Relaxed structures from a DFT study of interstitial O near the interface of amorphous HfO2 on amorphous In2O3

They can include metastable forms and reference structures, such as a clean host or a free molecule. Learned potentials proposed many of the starting structures, and made any amorphous part.

A periodic cell (Hf80In104O317, charge +2), relaxed in HSE06:
501
Lattice="11 11 0 -11 11 0 0 0 26.2338" pbc="T T T"
O -0.09 20.406 -0.002
O -0.058 9.534 0.064
O 6.226 9.655 0.147
Hf 7.921 7.936 0.233
Hf -3.294 8.164 0.242
O -1.34 18.013 0.24
Hf -5.465 5.544 0.304
Hf 5.495 5.608 0.337
O -5.165 9.505 0.268
O -1.466 7.229 0.363
O 0.044 15.562 0.358
O -0.169 4.474 0.473
O 3.725 6.438 0.525
O 1.042 11.918 0.549
In 1.816 16.724 0.547
O -9.97 11.795 0.58
O 3.878 17.507 0.551
In 1.662 5.573 0.669
In 9.957 11.13 0.654
In -1.168 11.266 0.65
O -3.259 11.862 0.741
O 7.589 11.416 0.774
O 2.591 3.621 0.969
O 2.709 14.77 0.988
O -8.189 9.688 1.127
O 2.969 9.988 1.074
In 0.652 2.788 1.345
In -5.274 11.386 1.384
In -6.664 8.323 1.464
In 5.337 11.34 1.482
In 0.75 13.974 1.459
O 6.556 7.13 1.567
O -4.586 7.227 1.619
In 3.486 8.133 1.594
O -7.232 12.313 1.61
O 3.621 12.466 1.643
O 8.753 9.207 1.713
O -2.361 9.371 1.704
O -1.291 1.853 1.868
In -0.333 8.372 1.934
O -1.107 12.992 1.935
In -0.208 19.294 1.949
In -3.065 13.904 2.025
O 1.577 7.412 2.14
In 7.849 14.074 2.103
O 5.633 15.634 2.091
O -5.498 15.686 2.101
O 1.555 18.222 2.073
In -8.875 11.166 2.46
In 2.013 11.239 2.482
O 6.113 12.988 2.502
O -4.894 13.07 2.603
In -6.812 14.114 2.688
In 4.204 14.188 2.698
O -2.749 4.944 2.883
O 1.018 4.937 2.868
O -2.717 15.796 2.897
O 0.971 15.753 2.922
O 0.246 21.144 3.036
O 0.214 10.177 3.071
O 1.239 1.973 3.227
O -5.384 10.236 3.215
O 5.589 10.228 3.239
In 7.445 9.27 3.284
O 1.292 13.003 3.328
O -6.734 7.545 3.445
In -3.524 9.312 3.374
In -4.433 16.956 3.408
In -4.533 6.042 3.451
O 4.142 7.537 3.465
In -0.884 5.376 3.613
In -0.873 16.328 3.642
O -0.857 7.478 3.795
In 2.346 17.479 3.814
O -0.881 18.423 3.782
In -0.846 1.493 3.92
In 2.268 6.449 3.925
In -0.775 12.539 3.984
O -2.791 13.147 4.119
O 8.15 13.229 4.103
O 3.428 4.503 4.171
O 3.487 15.565 4.175
O -3.748 7.644 4.45
O 7.201 7.634 4.414
O -8.347 10.61 4.498
O 2.651 10.598 4.503
In 1.516 3.608 4.612
In -4.688 12.038 4.563
In 6.333 12.041 4.551
O -6.653 13.055 4.631
O 4.392 13.077 4.617
O -0.606 3.48 4.653
In 1.567 14.652 4.681
O 7.928 10.581 4.832
In -6.803 9.095 4.886
In 4.185 9.088 4.899
O -3.103 10.576 4.933
O -0.576 14.484 4.855
In 0.773 20.637 5.038
In 0.765 9.625 5.058
O 2.225 19.092 5.286
O -4.593 5.072 5.402
O 2.193 8.081 5.364
O -4.614 16.056 5.379
O -0.358 0.51 5.648
In -2.723 3.654 5.648
O 1.267 5.565 5.622
In -2.742 14.625 5.621
O 1.287 16.624 5.579
In -2.048 18.544 5.613
O -1.744 5.513 5.696
In -2.023 7.535 5.657
O -0.318 11.498 5.691
O -1.817 16.516 5.681
In -6.246 14.778 5.803
In 4.796 14.774 5.825
O -5.929 10.73 6.13
O 5.069 10.73 6.142
In -7.807 11.916 6.118
In 3.201 11.913 6.13
O -4.362 13.443 6.237
O 6.671 13.431 6.256
O 1.773 2.542 6.37
O 1.816 13.546 6.407
O -0.676 19.939 6.434
O -0.666 8.933 6.471
In 8.949 10.571 6.64
O -6.379 7.964 6.652
O 4.614 7.968 6.662
In -2.022 10.578 6.677
In -0.258 15.966 6.999
In 2.607 17.762 6.993
In -0.224 4.981 7.081
In 6.016 6.375 7.141
In 2.627 6.766 7.063
O 4.185 5.255 7.229
In -4.999 6.377 7.183
O -3.409 7.883 7.178
O 7.582 7.884 7.152
O 4.163 16.252 7.219
O -1.365 3.149 7.405
O -6.828 13.387 7.444
O 4.193 13.395 7.444
In 0.326 1.581 7.522
In 0.33 12.601 7.538
O -1.385 14.14 7.46
O -9.137 10.912 7.564
O 1.881 10.935 7.616
In -5.267 9.358 7.884
In 5.694 9.378 7.901
In -5.031 12.398 7.866
In 5.974 12.401 7.886
O 7.376 10.784 8.043
O -3.61 10.798 8.05
O 1.541 16.017 8.132
O 1.6 5.057 8.174
O -0.946 17.456 8.302
O -0.911 6.469 8.361
O -0.879 11.125 8.397
O 10.097 11.118 8.362
O 1.637 18.701 8.537
In 2.961 3.621 8.581
O -3.712 5.151 8.586
O 1.668 7.72 8.606
In 0.377 9.306 8.613
In 2.958 14.64 8.56
O -3.743 16.163 8.602
In 0.349 20.298 8.573
O -6.294 10.961 8.949
O 4.681 11 8.996
In -2.725 7.194 9.084
O -5.049 7.659 9.099
O 5.956 7.691 9.098
In -2.744 18.191 9.069
O 1.525 2.152 9.348
In -2.286 3.499 9.357
O 1.495 13.194 9.357
In -2.305 14.511 9.372
In -8.327 11.329 9.554
In 2.646 11.382 9.617
O -4.391 13.382 9.593
O 6.6 13.4 9.603
O -1.43 8.885 9.697
In 0.669 17.078 9.691
O -1.453 19.887 9.685
In 0.712 6.069 9.767
O -0.494 4.308 9.922
In -2.371 10.808 10
In 8.614 10.819 10.012
O -0.571 15.387 10.031
O 4.041 4.184 10.204
O 4.061 15.24 10.154
In -4.975 15.48 10.176
In 6.052 15.495 10.172
O -9.609 9.956 10.379
O 1.37 10 10.452
O -1.702 1.807 10.605
O -1.689 12.811 10.638
O -4.299 9.98 10.761
O 6.636 10.046 10.817
In -5.363 11.768 10.819
In 5.56 11.866 10.859
In 0.401 2.9 11.114
In 5.661 8.001 11.148
In 0.354 13.905 11.098
O -3.063 7.311 11.169
In -5.318 8.001 11.159
O -3.078 18.31 11.164
O -3.155 4.264 11.292
O -7.424 7.438 11.255
O 3.566 7.441 11.255
O -7.328 12.044 11.27
O 3.593 12.184 11.335
O -3.196 15.248 11.317
O 0.449 18.163 11.422
O 1.653 4.811 11.529
O 0.455 7.194 11.466
O 1.676 15.745 11.539
O -5.25 5.906 11.715
O 5.724 5.904 11.712
In -1.312 8.282 11.821
In -1.319 19.28 11.802
In 1.986 19.605 11.833
In 1.998 8.612 11.869
In 3.667 16.427 11.944
In 3.644 5.434 11.971
O -1.974 10.286 12.074
O 8.989 10.277 12.084
In -2.736 13.578 12.441
In 8.301 13.585 12.418
O -4.262 12.152 12.484
O 6.723 12.222 12.483
In -3.31 5.873 12.714
O 0.957 12.607 12.715
In -3.349 16.879 12.721
O 1.13 1.765 12.763
O -0.77 3.694 12.842
In -7.817 13.127 12.95
O -0.767 14.689 12.886
In 0.214 16.515 12.91
In 0.233 5.534 12.999
In 3.038 13.265 13.064
O -6.592 14.718 13.122
O 4.459 14.719 13.099
O -5.182 8.707 13.169
O 5.805 8.678 13.158
In 7.101 10.279 13.154
O 0.192 9.09 13.309
In -3.794 10.25 13.254
In -0.483 11.036 13.278
O 0.18 20.007 13.293
O -1.494 6.797 13.395
O -1.51 17.78 13.386
O -7.904 9.079 13.521
O 3.106 9.094 13.555
In 10.178 10.768 13.715
O -1.731 12.569 14.011
O 9.29 12.599 14.012
O 3.989 17.094 14.149
O 3.974 6.109 14.175
O -3.833 14.453 14.17
O 7.219 14.455 14.17
O 1.635 14.892 14.219
O 1.481 4.127 14.305
Hf 0.175 2.669 14.536
O -4.244 5.996 14.551
O 8.784 9.34 14.645
O -7.315 11.981 14.588
O 3.662 12.026 14.6
Hf 0.119 13.667 14.605
O -4.283 16.99 14.567
O 0.807 6.564 14.744
Hf -6.5 8.098 14.696
Hf 4.514 8.125 14.72
O -2.298 9.272 14.704
O 0.776 17.379 14.737
In -8.768 10.434 14.775
In 2.26 10.453 14.84
Hf -5.621 15.326 14.805
Hf 5.434 15.316 14.782
O 0.523 0.554 15.127
Hf -0.543 8.08 15.126
O 6.911 11.337 15.129
O 0.514 11.569 15.112
Hf -0.544 18.94 15.132
O -4.106 11.359 15.16
Hf 2.418 5.559 15.536
Hf 2.459 16.484 15.503
Hf -3.072 13.211 15.613
Hf 7.973 13.212 15.62
O -1.296 3.612 15.655
O -1.33 14.628 15.666
O 1.176 19.841 15.697
O -4.869 8.387 15.838
O 6.229 8.427 15.782
O 1.207 8.894 15.76
O 3.573 3.889 15.934
O 3.628 14.854 15.921
O -7.18 9.756 16.073
O 3.903 9.778 16.059
Hf -6.082 11.618 16.202
Hf 4.951 11.634 16.184
O -1.743 6.54 16.271
O 3.356 7.239 16.345
O -5.117 13.602 16.271
O 5.935 13.602 16.262
O -1.802 17.492 16.263
O 3.317 18.191 16.301
Hf -3.83 6.836 16.414
Hf -3.866 17.814 16.44
Hf 8.059 10.036 16.487
Hf -2.912 10.091 16.489
O 0.934 2.46 16.575
O -1.858 11.843 16.588
O 9.168 11.776 16.568
O 0.897 13.452 16.606
O -5.264 5.352 16.675
O -5.308 16.349 16.702
O -0.941 9.413 16.913
O -1.015 20.224 16.869
Hf -1.574 4.74 17.272
Hf -1.624 15.718 17.303
Hf 2.274 19.553 17.346
Hf 0.116 0.822 17.403
O 1.743 5.093 17.397
Hf 2.261 8.537 17.414
Hf 0.095 11.76 17.383
O 1.779 16.046 17.359
O -2.934 3.234 17.473
O -4.758 10.698 17.475
O 6.266 10.712 17.471
O -2.981 14.223 17.481
Hf 2.572 3.159 17.642
O -7.348 12.163 17.632
O 3.678 12.173 17.621
Hf 2.595 14.11 17.629
O 7.77 8.343 17.779
O -3.157 8.377 17.75
O -9.524 10.42 17.894
O 1.546 10.434 17.888
Hf -4.777 14.978 18.002
Hf 6.265 14.989 17.98
O 0.685 18.472 18.104
O -3.336 5.617 18.23
O 0.658 7.51 18.176
O -3.374 16.601 18.254
O 4.425 14.448 18.548
O -6.609 14.433 18.573
O -0.384 4.44 18.801
Hf -1.105 8.618 18.8
O 8.501 10.344 18.806
O -2.523 10.377 18.827
O -0.372 15.451 18.78
Hf -1.075 19.584 18.804
O 1.5 1.692 18.949
O 1.512 12.675 18.944
O -0.9 12.528 19.039
O -0.913 1.55 19.057
Hf -4.424 9.667 19.121
Hf 6.574 9.656 19.118
O -7.827 9.032 19.183
O 3.172 9.049 19.233
Hf 1.25 16.81 19.324
Hf 1.205 5.825 19.389
O -5.128 7.822 19.384
O 5.815 7.841 19.438
Hf -8.076 11.152 19.369
Hf 2.933 11.159 19.365
O 3.133 6.283 19.614
O 2.149 14.879 19.626
O 3.196 17.233 19.572
O 2.127 3.897 19.657
O -1.909 7.158 19.908
O -6.032 10.699 19.92
O 4.984 10.741 19.886
O -1.953 18.168 19.9
Hf 0.244 2.921 20.15
Hf 0.25 13.916 20.111
O 6.173 15.45 20.079
O -4.879 15.451 20.094
Hf -3.82 6.378 20.208
Hf -3.872 17.38 20.221
O -0.494 20.869 20.248
O -0.507 9.85 20.266
Hf 8.971 11.541 20.43
Hf -2.041 11.574 20.436
Hf -6.936 7.654 20.482
Hf -6.911 14.648 20.543
Hf 4.106 14.686 20.502
Hf 4.004 7.675 20.561
O -3.78 12.774 20.623
O 7.238 12.773 20.597
O 0.522 18.375 20.604
O 0.536 7.387 20.717
O -7.324 12.679 20.792
O 3.666 12.71 20.795
O 7.212 10.209 21.047
O -3.802 10.216 21.071
O 0.282 4.881 21.215
O -9.064 10.732 21.217
O 1.919 10.733 21.214
O 0.31 15.877 21.182
O -2.553 5.111 21.315
O -1.383 13.441 21.338
O -2.572 16.097 21.263
O -1.397 2.423 21.386
O -5.479 6.644 21.527
O 5.454 6.632 21.545
Hf -5.367 11.751 21.536
Hf 5.65 11.783 21.499
Hf 0.883 20.045 21.69
Hf 0.848 9.073 21.765
Hf -3.566 14.474 21.843
Hf 7.467 14.466 21.827
Hf -1.068 17.462 21.791
Hf -1.079 6.516 21.864
O 1.096 2.433 22.018
O 3.198 4.684 22.01
O -3.15 7.569 22.012
O 1.103 13.444 21.978
O 3.235 15.736 21.972
O -3.204 18.541 22.003
O 2.827 19.041 22.014
O 2.784 8.047 22.132
O 5.391 13.856 22.123
O -5.621 13.826 22.161
O -1.643 11.083 22.379
O 9.32 11.06 22.404
O -0.949 19.451 22.578
O -0.964 8.487 22.69
O 4.239 10.895 22.662
Hf 2.499 12.087 22.749
Hf 8.081 9.455 22.847
O -6.724 10.922 22.752
Hf -8.518 12.028 22.835
Hf -2.93 9.536 22.897
Hf 1.326 4.412 23.029
Hf 1.365 15.418 23.005
O -4.495 4.753 23.216
O -4.55 15.776 23.195
O 0.729 17.445 23.181
Hf -0.759 1.709 23.308
O 0.649 6.42 23.256
Hf -0.754 12.759 23.271
Hf -4.452 6.778 23.391
Hf 6.453 6.799 23.391
O 6.694 11.391 23.445
O -4.192 11.285 23.533
O -2.753 13.744 23.503
O 8.204 13.727 23.548
O 6.165 8.859 23.62
Hf 4.477 15.396 23.597
O -4.798 8.801 23.67
Hf -6.563 15.377 23.651
O 0.864 11.547 23.819
O -7.975 13.779 23.832
O 2.997 13.849 23.78
O -1.668 17.161 23.848
O 1.187 20.004 23.774
O 1.144 8.979 23.908
O -10.18 11.563 23.852
O -0.229 3.568 24.039
O -1.781 6.218 23.959
O -6.366 6.409 24.025
O -0.179 14.594 23.997
Hf 2.688 18.285 23.968
O 4.565 6.429 24.071
Hf 2.603 7.277 24.101
Hf 4.978 10.346 24.433
O 2.506 5.185 24.496
Hf -5.938 10.295 24.546
O 2.55 16.222 24.483
Hf -0.446 18.767 24.603
O 8.634 8.736 24.693
Hf -0.53 7.82 24.75
O -2.395 8.98 24.824
O 3.174 11.526 24.804
O -7.442 8.9 24.883
O -7.853 11.4 24.901
O 3.509 8.97 24.974
O -1.607 12.073 25.009
Hf 7.403 12.665 25.047
O 9.3 12.008 25.089
Hf -3.529 12.737 25.101
In -1.655 4.588 25.263
In -1.544 15.662 25.292
O -4.074 17.493 25.39
O -4.058 6.529 25.452
Hf -9.171 10 25.542
Hf 1.73 10.264 25.455
O 4.991 14.888 25.507
O -5.5 12.146 25.58
O -6.036 14.926 25.566
O 1.371 18.389 25.574
O 1.233 7.226 25.69
O 5.45 12.079 25.674
In -7.438 13.24 25.88
In 3.503 13.34 25.858
O 7.379 10.423 26.028
O -3.154 3.393 26.201
O -3.071 14.525 26.161

A periodic cell (Hf80In104O317, charge +1, net moment 1 μB), relaxed in HSE06:
501
Lattice="11 11 0 -11 11 0 0 0 26.2338" pbc="T T T"
O -0.132 9.516 0.006
O -0.04 20.49 0.059
Hf -3.268 8.148 0.237
Hf 7.792 8.088 0.234
O -5.106 9.486 0.21
O -1.42 18.139 0.246
Hf -5.492 5.55 0.311
O -1.448 7.196 0.326
O -0.016 4.538 0.389
O 5.514 9.398 0.412
O 0.029 15.589 0.386
Hf -5.316 16.458 0.377
In 1.844 5.62 0.489
O 3.942 6.35 0.507
In 10.21 11.335 0.567
O -9.782 11.936 0.59
O 0.967 11.914 0.571
In 1.812 16.741 0.597
O 3.869 17.525 0.636
In -1.19 11.257 0.674
O 7.771 11.437 0.761
O -3.271 11.906 0.752
O 2.71 3.658 1.011
O 2.719 14.722 1.003
O 2.666 9.812 1.071
O -8.128 9.666 1.16
In 3.892 8.206 1.36
In -5.261 11.338 1.378
In 0.739 13.952 1.437
In 0.749 2.972 1.503
In 5.357 11.21 1.481
O 6.659 6.994 1.593
O -4.571 7.21 1.63
In -6.559 8.347 1.571
O -7.181 12.299 1.632
O -2.36 9.368 1.681
O 3.637 12.352 1.65
O 8.654 9.143 1.793
O -1.192 1.942 1.868
In -0.211 8.292 1.864
O 1.673 7.25 1.991
O -1.136 13.008 1.97
In -0.302 19.321 1.952
In -3.094 13.897 2.078
In 7.855 14.056 2.073
O 5.661 15.58 2.075
O 1.469 18.237 2.108
O -5.332 15.524 2.158
O 6.149 12.896 2.434
In -8.837 11.174 2.472
In 1.982 11.193 2.464
O -4.856 12.923 2.705
In -6.777 14.079 2.718
In 4.23 14.111 2.678
O 0.982 4.787 2.904
O -2.735 4.908 2.9
O 1.002 15.747 2.921
O 0.21 10.099 3.037
O -2.651 15.76 2.965
O 0.229 21.199 3.029
O -5.499 9.972 3.064
O 1.301 1.956 3.302
In -3.54 9.275 3.335
O 1.293 12.983 3.319
O 4.195 7.585 3.355
In 7.425 9.233 3.385
O 5.591 10.234 3.375
In -4.365 16.918 3.445
In -4.538 6.003 3.455
O -6.721 7.428 3.507
In -0.87 5.357 3.63
In -0.821 16.351 3.677
In 2.351 6.442 3.791
O -0.809 7.455 3.759
In 2.348 17.464 3.804
O -0.857 18.456 3.849
In -0.809 1.468 3.919
In -0.758 12.596 4.013
O 8.165 13.191 4.067
O 3.465 4.516 4.163
O -2.768 13.17 4.213
O 3.519 15.51 4.156
O -3.721 7.612 4.427
O 7.203 7.587 4.496
O -8.342 10.595 4.515
O 2.634 10.597 4.518
In 6.357 12.021 4.552
O 4.432 13.048 4.61
O -0.606 3.439 4.737
In 1.541 3.616 4.661
In -4.662 12.062 4.663
O -6.647 13.057 4.676
In 1.618 14.628 4.668
In 4.19 9.083 4.844
In -6.81 9.062 4.877
O -3.173 10.544 4.913
O 7.949 10.566 4.887
O -0.511 14.512 4.915
In 0.756 9.575 5.006
In 0.759 20.612 5.01
O 2.215 8.05 5.271
O 2.219 19.09 5.283
O -4.58 5.052 5.405
O -4.596 16.037 5.422
In -2.701 3.619 5.625
O 1.282 5.585 5.581
In -2.012 7.524 5.633
O 1.333 16.61 5.575
O -0.336 0.502 5.669
O -1.755 5.503 5.678
O -0.336 11.482 5.678
In -2.743 14.65 5.681
O -1.795 16.518 5.702
In -2.021 18.541 5.673
In -6.243 14.78 5.834
In 4.811 14.758 5.816
O -5.931 10.717 6.121
In -7.81 11.901 6.143
In 3.208 11.888 6.135
O 5.064 10.734 6.203
O -4.357 13.45 6.314
O 6.702 13.409 6.259
O 1.797 2.55 6.414
O -0.674 8.932 6.439
O 1.83 13.525 6.411
O -0.645 19.945 6.472
O 4.61 7.966 6.624
In -2.04 10.571 6.65
O -6.385 7.964 6.663
In 8.97 10.571 6.672
In -0.224 4.974 7.032
In 2.613 6.764 6.99
In -0.219 15.935 6.98
In 2.621 17.763 6.991
O 4.172 5.261 7.228
In -4.991 6.376 7.17
In 6.006 6.392 7.153
O -3.407 7.875 7.157
O 7.589 7.893 7.185
O 4.177 16.247 7.211
O -1.359 3.151 7.439
O 4.207 13.393 7.44
In 0.322 1.593 7.528
In 0.33 12.585 7.531
O -6.83 13.38 7.478
O -1.377 14.136 7.48
O -9.128 10.93 7.619
O 1.872 10.929 7.638
In -5.291 9.375 7.887
In 5.677 9.376 7.895
In -5.039 12.416 7.944
In 5.978 12.388 7.891
O -3.625 10.799 8.042
O 7.384 10.778 8.065
O 1.557 16.017 8.134
O 1.573 5.045 8.152
O -0.926 6.464 8.313
O -0.934 17.432 8.282
O -0.901 11.122 8.378
O 10.106 11.132 8.39
O 1.654 7.719 8.543
O 1.657 18.706 8.544
In 2.951 3.634 8.585
O -3.722 5.157 8.6
In 0.384 9.327 8.591
In 2.968 14.632 8.552
O -3.729 16.159 8.607
In 0.383 20.318 8.577
O -6.313 10.976 9.004
O 4.685 10.994 9.027
In -2.727 7.198 9.067
O -5.039 7.685 9.096
O 5.925 7.684 9.093
In -2.722 18.182 9.068
O 1.497 2.182 9.367
In -2.294 3.513 9.364
O 1.5 13.192 9.361
In -2.284 14.535 9.387
In -8.344 11.375 9.613
In 2.654 11.383 9.63
O 6.608 13.386 9.616
In 0.689 6.091 9.711
O -1.429 8.886 9.679
O -4.408 13.387 9.663
In 0.675 17.088 9.681
O -1.424 19.877 9.674
O -0.544 4.374 9.991
In -2.388 10.817 9.994
In 8.608 10.808 9.996
O -0.553 15.402 10.052
O 4.05 4.235 10.178
O 4.055 15.238 10.155
In -4.962 15.49 10.187
In 6.044 15.482 10.178
O -9.618 9.978 10.423
O 1.374 9.989 10.441
O -1.686 1.816 10.625
O -1.684 12.822 10.63
O -4.321 10.02 10.788
O 6.671 10.019 10.815
In -5.421 11.805 10.903
In 5.578 11.823 10.887
In 0.355 2.904 11.101
In 0.369 13.908 11.105
O -3.063 7.318 11.158
In -5.313 8.012 11.152
In 5.676 8.015 11.152
O -3.064 18.317 11.152
O -3.17 4.26 11.311
O -7.414 7.443 11.252
O 3.573 7.443 11.262
O -7.391 12.149 11.338
O 3.609 12.17 11.349
O -3.177 15.263 11.324
O 0.465 7.172 11.438
O 0.472 18.163 11.422
O 1.67 4.755 11.54
O 1.687 15.738 11.553
O -5.253 5.912 11.707
O 5.74 5.918 11.716
In -1.303 8.283 11.795
In -1.297 19.277 11.789
In 2.005 19.601 11.848
In 1.999 8.608 11.862
In 3.667 16.431 11.947
In 3.659 5.434 11.96
O -1.963 10.289 12.055
O 9.04 10.283 12.054
In -2.721 13.584 12.441
In 8.283 13.586 12.436
O -4.243 12.161 12.513
O 6.758 12.171 12.5
O 0.969 1.606 12.728
In -3.325 5.886 12.712
O 0.964 12.602 12.724
In -3.329 16.895 12.717
O -0.761 3.689 12.872
In 0.226 5.518 12.94
O -0.759 14.689 12.886
In 0.226 16.518 12.92
In -7.952 13.236 13.05
In 3.042 13.257 13.062
O -6.561 14.713 13.109
O 4.455 14.716 13.101
O -5.172 8.7 13.164
O 5.827 8.691 13.17
In -3.784 10.246 13.24
In 7.206 10.247 13.222
O 0.195 9.065 13.277
In -0.496 11.012 13.305
In 10.497 10.998 13.319
O 0.204 20.057 13.273
O -1.494 6.798 13.375
O -1.491 17.8 13.37
O -7.89 9.095 13.533
O 3.109 9.104 13.54
O -1.72 12.569 14.013
O 9.285 12.568 14.008
O 3.982 17.096 14.148
O 1.602 3.94 14.232
O 3.981 6.098 14.155
O -3.807 14.454 14.174
O 7.202 14.458 14.17
O 1.623 14.915 14.229
Hf 0.13 2.662 14.6
O -4.259 5.998 14.552
O -7.346 12.016 14.604
O 3.654 12.027 14.609
Hf 0.126 13.666 14.601
O -4.256 16.995 14.559
O 0.783 6.446 14.726
Hf -6.489 8.106 14.697
Hf 4.509 8.111 14.703
O -2.272 9.285 14.671
O 8.742 9.287 14.671
O 0.784 17.429 14.717
In -8.749 10.435 14.826
In 2.25 10.449 14.827
Hf -5.591 15.321 14.794
Hf 5.415 15.322 14.787
O 0.519 0.552 15.118
Hf -0.561 8.037 15.105
O 6.906 11.348 15.148
O 0.514 11.562 15.118
Hf -0.554 19.028 15.105
O -4.095 11.354 15.156
Hf 2.434 5.511 15.512
Hf 2.44 16.507 15.504
Hf -3.054 13.209 15.62
Hf 7.949 13.204 15.612
O -1.314 3.631 15.653
O 1.191 8.852 15.704
O -1.315 14.631 15.665
O 1.198 19.835 15.708
O -4.838 8.401 15.817
O 6.161 8.402 15.821
O 3.605 3.872 15.929
O 3.614 14.871 15.928
O -7.135 9.759 16.065
O 3.864 9.765 16.065
Hf -6.064 11.624 16.193
Hf 4.937 11.624 16.192
O -1.768 6.527 16.257
O 3.325 7.204 16.31
O -5.092 13.602 16.268
O 5.912 13.6 16.261
O -1.764 17.526 16.261
O 3.333 18.197 16.306
Hf -3.845 6.831 16.423
Hf -3.846 17.832 16.427
Hf -2.911 10.073 16.478
Hf 8.094 10.071 16.476
O 0.903 2.447 16.6
O -1.85 11.826 16.59
O 9.153 11.825 16.585
O 0.904 13.456 16.603
O -5.28 5.352 16.681
O -5.284 16.354 16.686
O -0.964 9.342 16.884
O -0.951 20.355 16.89
Hf -1.603 4.739 17.284
Hf -1.603 15.741 17.295
Hf 0.102 0.766 17.392
O 1.749 5.061 17.365
Hf 2.252 8.534 17.367
Hf 0.097 11.783 17.396
O 1.759 16.058 17.36
Hf 2.269 19.528 17.374
O -2.957 3.232 17.467
O -4.747 10.702 17.471
O 6.258 10.711 17.473
O -2.961 14.238 17.476
Hf 2.583 3.129 17.639
O -7.327 12.17 17.626
O 3.674 12.165 17.631
Hf 2.586 14.129 17.635
O -3.176 8.368 17.749
O 7.833 8.367 17.744
O -9.466 10.418 17.866
O 1.516 10.427 17.867
Hf -4.76 14.991 17.994
Hf 6.245 14.983 17.983
O 0.658 7.486 18.13
O 0.67 18.483 18.128
O -3.355 5.609 18.235
O -3.354 16.617 18.242
O -6.596 14.446 18.562
O 4.412 14.436 18.559
O -0.385 4.437 18.78
Hf -1.099 8.601 18.793
O -2.512 10.368 18.816
O 8.489 10.358 18.816
O -0.378 15.453 18.791
Hf -1.09 19.602 18.796
O 1.511 1.67 18.944
O 1.51 12.678 18.946
O -0.902 1.525 19.046
O -0.904 12.544 19.048
Hf -4.417 9.662 19.113
Hf 6.573 9.657 19.109
O -7.817 9.032 19.19
O 3.16 9.047 19.173
Hf 1.209 5.817 19.356
O -5.138 7.823 19.394
O 5.835 7.825 19.357
Hf -8.064 11.146 19.365
Hf 2.925 11.15 19.366
Hf 1.234 16.813 19.351
O 2.134 3.886 19.63
O 3.136 6.276 19.581
O 2.146 14.885 19.635
O 3.172 17.257 19.559
O -1.947 7.166 19.893
O -6.02 10.706 19.907
O 4.964 10.675 19.933
O -1.954 18.191 19.916
Hf 0.25 2.909 20.12
Hf 0.251 13.918 20.135
O 6.154 15.432 20.084
O -4.865 15.456 20.088
Hf -3.847 6.371 20.223
O -0.504 9.869 20.236
Hf -3.86 17.389 20.22
O -0.486 20.863 20.238
Hf -2.041 11.576 20.436
Hf 8.959 11.55 20.43
Hf -6.946 7.652 20.495
Hf 4.015 7.69 20.489
Hf 4.102 14.644 20.523
Hf -6.902 14.652 20.532
O 0.492 7.389 20.648
O 7.215 12.746 20.605
O -3.773 12.782 20.625
O 0.529 18.365 20.638
O -7.313 12.683 20.777
O 3.674 12.677 20.8
O -3.794 10.221 21.056
O 7.205 10.188 21.052
O 0.29 4.876 21.178
O -9.053 10.725 21.21
O 1.92 10.738 21.211
O 0.305 15.872 21.198
O -1.402 2.434 21.341
O -2.556 5.093 21.285
O -2.568 16.105 21.276
O -1.383 13.44 21.358
O -5.506 6.627 21.534
O 5.464 6.672 21.487
Hf -5.368 11.759 21.525
Hf 5.642 11.729 21.553
Hf 0.826 9.08 21.713
Hf 0.881 20.049 21.707
Hf -1.094 6.501 21.83
Hf -3.566 14.483 21.848
Hf 7.451 14.451 21.811
Hf -1.069 17.474 21.819
O 1.097 2.434 21.993
O 3.188 4.669 21.998
O -3.175 7.537 22.001
O 2.758 8.069 22.024
O 1.115 13.443 21.993
O 3.233 15.711 21.986
O -3.214 18.547 22.03
O 2.82 19.035 22.029
O 5.384 13.828 22.143
O -5.623 13.831 22.155
O -1.641 11.079 22.38
O 9.328 11.069 22.392
O -0.997 8.474 22.636
O -0.948 19.456 22.59
O -6.715 10.923 22.737
O 4.251 10.899 22.759
Hf -8.515 12.021 22.83
Hf 2.505 12.059 22.795
Hf -2.942 9.524 22.875
Hf 8.076 9.477 22.866
Hf 1.318 4.411 22.999
Hf 1.357 15.405 23.026
O -4.503 4.747 23.199
O 0.656 6.425 23.186
O -4.57 15.788 23.188
O 0.732 17.434 23.198
Hf -0.738 1.737 23.259
Hf -0.76 12.755 23.296
Hf -4.468 6.768 23.402
Hf 6.404 6.81 23.379
O -4.187 11.289 23.539
O 6.737 11.327 23.462
O 8.185 13.682 23.5
O -2.773 13.77 23.523
O -4.82 8.799 23.604
Hf 4.478 15.369 23.611
O 6.191 8.846 23.728
Hf -6.578 15.371 23.657
O 1.101 9.009 23.816
O -10.178 11.574 23.817
O 0.857 11.575 23.845
O -7.996 13.771 23.843
O 3.014 13.818 23.803
O 1.189 20 23.794
O -1.77 6.214 23.937
O 4.494 6.442 23.917
O -1.658 17.185 23.881
O -0.253 3.604 23.98
Hf 2.575 7.304 23.976
O -0.197 14.598 24.019
Hf 2.668 18.258 23.974
O -6.375 6.384 24.055
O 2.483 5.192 24.503
Hf -5.922 10.281 24.533
O 2.538 16.204 24.506
Hf 4.993 10.281 24.587
Hf -0.476 18.795 24.64
Hf -0.539 7.83 24.699
O 8.675 8.839 24.711
O -2.425 8.948 24.79
O -7.417 8.863 24.875
O 3.431 8.941 24.891
O -7.841 11.357 24.886
O 3.168 11.487 24.901
O -1.639 12.098 25.031
Hf 7.456 12.631 25.029
O 9.409 12.116 25.07
Hf -3.561 12.759 25.109
In -1.596 4.624 25.297
In -1.563 15.682 25.318
O -4.1 17.547 25.372
O -4.074 6.522 25.454
Hf 1.699 10.195 25.472
O -6.012 14.872 25.532
O 4.991 14.884 25.524
O 1.254 7.298 25.595
Hf -9.093 9.928 25.576
O -5.512 12.124 25.587
O 1.366 18.41 25.602
O 5.526 12.076 25.694
In -7.483 13.198 25.898
In 3.544 13.3 25.883
O 7.613 10.542 26.038
O -3.095 3.394 26.181
O -3.152 14.606 26.199
